Within DFT-PBEsol, orthorhombic K4Li2AsSb [Amm2] is found to have a bulk elastic modulus of 16 GPa. The point defect Pt(Co) (site 10 of 10) in trigonal Co5Cu2 [P3m1] (10% Pt doping) was studied in HSE12s, where its average DOS within approximately ±0.4 eV of the Fermi level equals 0.246 states/eV per atom, its spin polarisation near the Fermi level equals -14.02 %, its total magnetic moment per cell equals 18.83 μB and its largest atomic spin magnetic moment equals 2.326 μB. Within DFT-r2SCAN, the point defect Ag(Zn) (site 2 of 3) in orthorhombic Ba2Au3Zn4Sn [C222] (1 of 12 replaced) is found to have an average DOS within approximately ±0.4 eV of the Fermi level of 0.459 states/eV per atom. Within WC, the point defect As(In)⁰ (site 6 of 6) in triclinic In6P2As3Sb [P1] (24-atom simulation cell, with respect to the elemental phases) (remark: doubtful: it includes the strain energy of another functional's geometry) is found to have a formation enthalpy of 1.53 eV. Within LDA+SOC, the (100) facet of tetragonal Co3Pd [I4/mmm] (d_slab = 3.6 Å) is found to have a magnetic moment per atom of 1.48 μ_B/atom. Within DFT-r2SCAN, the (010) facet of orthorhombic ordered LaP0.2As0.8 [Immm] (d_slab = 6.1 Å) is found to have a surface energy γ of 0.62 J/m². Cu6As2PS7 [P1] (close pair) was studied in DFT-r2SCAN, where its shortest P···P pair distance d_min equals 3.473 Å. Within HISS, a (10-10) slab of CsVMo2O8 (ca. 15 Å thick, outermost molybdenum exchanged for chromium) is found to have a magnetic moment per atom of 0.17 μ_B/atom. hexagonal SrZn2 [P63/mmc] was studied in DFT-HSE06, where its average DOS within approximately ±0.4 eV of the Fermi level equals 0.435 states/eV per atom. Within DFT-HSE06, Al substituting for Pb in Pb3Zn3V2TeO14 [P321] (1 in 6) is found to have a calculated largest E_g near the Fermi energy of 2.976 eV, a calculated E_gap (HOMO-LUMO) of 1.013 eV, a total magnetic moment per cell of 1 μB and a largest atomic spin magnetic moment of 0.163 μB. When undoped Pb3Zn3V2TeO14 (trigonal, P321) is measured, the band gap is 3.68 eV. tetragonal BaPdSiGe2 [I4mm] was studied in MACE-MPA-0 (machine-learned potential), where its second-order elastic constant C44 equals 36.92 GPa, its ν_H equals 0.293, its v_L (polycrystal) equals 4.087 km/s, its S-wave velocity of the polycrystalline material equals 2.210 km/s and its elastic Debye temperature θ_D equals 263.4 K. trigonal KCdBiCl6 [P312] was studied in MACE-MPA-0 (machine-learned potential), where its min. optical phonon freq. at Γ (imag. as negative) equals 37.04 1/cm. Within mBJ, SrRuTeO6 [P312] is found to have a largest atomic spin magnetic moment of 1.550 μB. Within rev-vdW-DF2, Ti2Pt3 [Cmcm] is found to have an average DOS within approximately ±0.2 eV of the Fermi level of 0.633 states/eV per atom. Within vdW-DF-C09, orthorhombic Mg3Zr2Ga3 [Pmmm] is found to have an average DOS within approximately ±0.4 eV of the Fermi level of 0.354 states/eV per atom. The point defect V(Ge)⁰ (next to 1 Ir and 5 Pt) in monoclinic IrPt3Ge4 [Pm] (32-atom simulation cell, with respect to the elemental phases) was studied in DFT-PBEsol, where its formation enthalpy equals 2.11 eV. Within PET-OMat-S (machine-learned potential), rhombohedral ordered LaTe0.75S0.25 [R-3m] is found to have an average volume per atom of 31.7 Å³/atom. Within DFT (LDA), the point defect Hg(In) (site 3 of 8) in trigonal ordered InP0.375As0.625 [P3m1] (1 of 24 replaced) (remark: doubtful) is found to have a total magnetic moment per cell of 0.000 μB and a largest atomic spin magnetic moment of 0.000 μB. The (110) facet of cubic TiNb2Mo [Fm-3m] (d_slab = 11.3 Å) was studied in optB88-vdW (remark: doubtful: it includes the strain energy of another functional's geometry), where its surface energy γ equals 2.26 J/m². Within mBEEF, rhombohedral potassium trifluorostannate(II) [R-3] is found to have a direction-averaged hole mass m_h (harmonic mean) of 2.829 mₑ. Within DFT-PBEsol, the point defect In(Au) (site 2 of 3) in tetragonal V2Au3 [P4/nmm] (1 of 24 replaced) (remark: not the ground state; doubtful: the cells may be in different spin or electronic states, so their differences needn't come from the stated change) is found to have an average DOS within approximately ±0.4 eV of the Fermi level of 0.902 states/eV per atom, a spin polarisation near the Fermi level of 30.59 %, a total magnetic moment per cell of 8.233 μB and a largest atomic spin magnetic moment of 1.788 μB. The point defect V(S)⁰ (site 2 of 3) in trigonal ordered SnS1.2Se0.8 [P-3m1] (45-atom simulation cell, with respect to the elemental phases) was studied in r2SCAN-L (remark: doubtful: it includes the strain energy of another functional's geometry), where its formation enthalpy equals 1.51 eV. Within DFT (LDA), the point defect V(Y)⁰ in tetragonal YFeC [P42/mmc] (cell size N_atoms = 24) is found to have an average DOS within approximately ±0.4 eV of the Fermi level of 0.884 states/eV per atom, a spin polarisation near the Fermi level of -45.79 %, a total magnetic moment per cell of 12.18 μB and a largest atomic spin magnetic moment of 2.099 μB. Within DFT-PBEsol, the (010) facet of monoclinic Sr2CoReO6 [P21/c] (d_slab = 8.3 Å) (remark: not the ground state; doubtful) is found to have a surface energy γ of 1.15 J/m². Within PET-OMAD-S (machine-learned potential), the point defect V(S)⁰ (next to 1 Hf, 1 Sn and 1 Zr) in monoclinic HfZrSn2S8 [C2/m] (24-atom simulation cell, with respect to the elemental phases) is found to have a formation enthalpy of 1.74 eV. Within r2SCAN+rVV10, a sheet of Zr3VS8 [R-3m] (1 layer) is found to have a calculated energy band gap of 0.00 eV. The point defect Ca(Sr) in hexagonal SrAgP [P63/mmc] (1 of 18 replaced) was studied in DFT-r2SCAN, where its lattice parameter a equals 4.403 Å, its lattice parameter c equals 8.286 Å, its ⟨d_NN⟩ (dopant site, 12-fold coordination) equals 3.239 Å and its change in average atomic volume equals -0.564 %. The (11-20) facet of trigonal Sn2Ge3C [P3m1] (d_slab = 7.9 Å) was studied in DFT-HSE06 (remark: doubtful: this k-mesh is coarse for a metal), where its VBM depth below vacuum equals 4.56 eV. monoclinic Y6Bi3TeSe2 [C2/m] was studied in DFT-PBEsol, where its min. optical phonon freq. at Γ (imag. as negative) equals 47.83 1/cm. monoclinic HfZr5N5 [C2/m] was studied in DFT-r2SCAN, where its formation enthalpy equals -1.79 eV per atom. The point defect Si(Ge) (site 2 of 4) in monoclinic La2NiCuGe4 [C2] (1 of 16 replaced) was studied in PET-OMat-S (machine-learned potential), where its substitution energy E_sub equals 0.04 eV. The point defect Pd(Zn) in monoclinic zinc tungsten oxide [P2/c] (1 of 4 replaced) was studied in AM05 (remark: doubtful), where its calculated largest E_g near the Fermi energy equals 0.559 eV.